{"formula": "chalcopyrite CaGeN2(100) on monoclinic Nb2O5(100)", "xc": "r²SCAN+rVV10 with HSE06 band edges", "Ev(CaGeN2) - Ev(Nb2O5) [eV]": 1.40, "Ec(CaGeN2) - Ec(Nb2O5) [eV]": 1.30}
{"formula": "interface between Bi(0001) and GaN(11−20) (wurtzite structure)", "xc": "r²SCAN+rVV10", "remark": "this method failed its lab check", "work of separation W_sep [J/m^2]": 0.59, "work of adhesion (capped at twice the metal surface energy) [J/m^2]": 0.59, "Young contact angle θY [degrees]": 27}
{"formula": "tetragonal SnF4(001) on orthorhombic PtF4(100)", "xc": "r²SCAN+rVV10 with HSE06 band edges", "Ev(SnF4) - Ev(PtF4) [eV]": -1.61, "Ec(SnF4) - Ec(PtF4) [eV]": 0.63}
{"formula": "P impurity on a mixed (Ge,Si) site at the interface between CoSi2(001) and Si0.5Ge0.5(001)", "case": "1.62×10¹⁴ cm⁻²", "xc": "DFT (r2SCAN)", "remark": "an idealized interface; this method failed its lab check", "electron barrier height [eV]": 0.17, "valence-band Schottky barrier [eV]": 0.43}
{"formula": "cubic CoO(100) with a cubic CoSi(100) overlayer", "xc": "r²SCAN+rVV10", "remark": "this method failed a lab check: work of separation", "work of separation W_sep [J/m^2]": 2.45}
{"formula": "PbTiO3/SrSn0.5Ti0.5O3, (001) orientation, at the in-plane lattice constant of SrTiO3", "xc": "a dielectric-dependent hybrid + spin-orbit coupling", "Ev(PbTiO3) - Ev(SrSn0.5Ti0.5O3) [eV]": 1.518, "calculated band gap of PbTiO3 [eV]": 2.410, "calculated band gap of SrSn0.5Ti0.5O3 [eV]": 5.305}
{"formula": "crystalline Hf3TaN4 on amorphous HfO2 with 4.5 O/nm² between them", "xc": "DFT (r2SCAN)", "remark": "a learned potential made the glass", "work function Φ of the detached electrode [eV]": 5.659}
{"formula": "ScH2–ZnO(0001) interface", "xc": "DFT (r2SCAN)", "interface energy E_int [J/m^2]": -4.52}
{"formula": "cubic TaIr3(110)/cubic RuSi(110) contact", "xc": "r²SCAN+rVV10 with HSE06 band edges", "remark": "this method failed a lab check: a barrier's change between two metals on one substrate", "n-type Schottky barrier [eV]": 0.41, "p-type Schottky barrier [eV]": 0.29}
{"formula": "YSb–6H-SiC(0001) interface", "xc": "DFT (r2SCAN)", "interface energy E_int [J/m^2]": 1.75}
{"formula": "WS2 monolayer/TiN(110)", "xc": "r²SCAN+rVV10", "unrelaxed work of adhesion [J/m^2]": 1.106, "interlayer spacing at the contact [Å]": 2.548, "WF of the contact [eV]": 3.070, "vacuum-level shift ΔE_vac upon sheet adsorption [eV]": 1.091}
{"formula": "Fm-3m TbTe(100) on P41212 SiO2(001)", "xc": "r²SCAN+rVV10 with HSE06 band edges", "remark": "this method failed a lab check: a barrier's change between two metals on one substrate; 4f levels left out", "n-type Schottky barrier [eV]": 2.63, "p-type Schottky barrier [eV]": 4.93}
{"formula": "cubic AlP(100) on rhombohedral CdCN2(01-12)", "xc": "r²SCAN+rVV10 with HSE06 band edges", "Ev(AlP) - Ev(CdCN2) [eV]": 0.81, "Ec(AlP) - Ec(CdCN2) [eV]": -0.53}
{"formula": "Zr3Nb gate on a-HfSiO4", "xc": "DFT (r2SCAN)", "remark": "a learned potential made the glass; this method failed a lab check: effective work function on HfO₂", "effective work function (EWF) [eV]": 3.901}
{"formula": "SrTiO3/La0.5Bi0.5InO3, (001) orientation, at the in-plane lattice constant of LaAl0.5Y0.5O3", "xc": "a dielectric-dependent hybrid + spin-orbit coupling", "Ev(SrTiO3) - Ev(La0.5Bi0.5InO3) [eV]": -0.382, "calculated band gap of SrTiO3 [eV]": 3.333, "calculated band gap of La0.5Bi0.5InO3 [eV]": 4.018}
{"formula": "tetragonal InGaP2(100) [zincblende (110)] on cubic ZnSe(110)", "xc": "r²SCAN+rVV10 with dielectric-dependent hybrid r²SCAN band edges", "remark": "not checked against measurements", "Ev(InGaP2) - Ev(ZnSe) [eV]": 0.77, "Ec(InGaP2) - Ec(ZnSe) [eV]": -0.08}